DFT results

Task: estimate the r2SCAN meta-GGA result for orthorhombic HfZr2Sc3CoBi2 (space group Amm2, #38).
Answer: mean nearest-neighbour (NN) distance of scandium for a coordination number of 2 2.636 Å